First-principles data

Calculations on triclinic calcium zirconium lead oxide CaZrPbO₅ (space group No. 2) (uniaxial [100] strain of -1.2%) with r²SCAN+rVV10 yield a volume of 14 Å^3/atom. Calculations on AcZn2PN4 (space group I-42m) (+1.5% biaxial strain in the (100) plane) with r2SCAN (remark: without LO-TO splitting) yield a highest optical phonon frequency at Γ of 845 cm⁻¹. Calculations on rhombohedral magnesium zirconium nitride MgZr₂N (space group No. 166) with r2SCAN yield a volume of 18 Å^3/atom. Calculations on monoclinic ordered MgS₀.₅Se₀.₂₅Te₀.₂₅ (space group No. 6) with r2SCAN yield a formation energy of -1.4 eV per atom. Calculations on tetragonal Ti-W-Cu compound Ti₄WCu₃ (space group No. 123) with HSE06 (remark: doubtful: it includes the strain energy of another functional's geometry) yield a formation energy of 0.0 eV per atom. Calculations on tetragonal Hf-Co-Mg-Ag compound Hf₈Co₂MgAg (space group No. 139) with r²SCAN+rVV10 yield a net magnetization of 0.1 μB/atom. Calculations on trigonal Zr₄In₂BO (space group No. 164) with r²SCAN+rVV10 yield a volume of 19 Å^3/atom. Calculations on RhNiCu2 (space group Pmm2) with optPBE-vdW yield a volume of 13 Å^3/atom. With PET-MAD-S 1.6 (machine-learned potential), we obtain for PtZnGe4N4 (space group P42/mcm) a volume of 31 Å^3/atom. With HSE06, we obtain for monoclinic NaICl₂ (space group No. 15) (ε_biax = +1% in the (001) plane) a softest optical mode frequency at q = 0 (negative if unstable) of 31.80 cm⁻¹. Calculations on monoclinic lead magnesium tin selenide Pb₂MgSnSe₄ (space group No. 10) with SG4 yield a volume of 26 Å^3/atom. Calculations on trigonal aluminum tin selenide AlSnSe₃ (space group No. 162) (fixed InSnSe₃ cell) with r²SCAN+D3(BJ) (remark: without LO-TO splitting) yield a highest optical phonon frequency at Γ of 289 cm⁻¹.